DFT-PBEsol predicts that Bi2 I1 In1 S4 [#12] has a cell volume per atom of 27 Å³/atom.

BEEF-vdW gives NbTa5Mo6 [Immm] a density of electronic states g(E) within roughly 0.4 eV on either side of the Fermi level of 0.760 states/eV per atom.

PET-MAD-S 1.6 (machine-learned potential) predicts that Ca1 Ga4 Y1 Zn2 [#38] has a B0 of 64 GPa.

mBEEF predicts that TaN [P-62m] has a density of electronic states g(E) within roughly 0.2 eV on either side of the Fermi level of 0.095 states/eV per atom.

WC gives Al7 In2 [#162] a density of electronic states g(E) within roughly 0.2 eV on either side of the Fermi level of 0.380 states/eV per atom.

MACE-MPA-0 (machine-learned potential) predicts that Co1 Nb2 Ni3 [#166] (remark: without LO-TO splitting) has an ω_max(Γ) of 359 cm-1.

HSE12s gives Cd1 Mn1 Ni2 [#139] (on the lattice of MnCdAl2) a net spin moment of 0.5 μ_B/atom.

DFT-PBEsol gives CrIr2 [C2/m] (remark: without LO-TO splitting) an ω_max(Γ) of 306 cm-1.